DFT results

compound & system & functional & remark & band position (harmonic approximation) [cm-1] \\
\hline
(101)-oriented alpha-cristobalite SiO$_2$ with 4.9 Q3 Si-OH surface sites per nm² & band of the bend of OH bonded to Si (mixed with the torsion of OH bonded to Si; the lower in wavenumber of 2 such; one mode per cell) at the reacting site after the step O-HfI3* + NH3 → O-HfI2(NH2)* + HI (earlier: HfI4 binds at O-H and loses I as HI), 1.6 nm² cell & rev-vdW-DF2 & such values missed their lab check in r2SCAN+rVV10; the product may have lower forms & 848 \\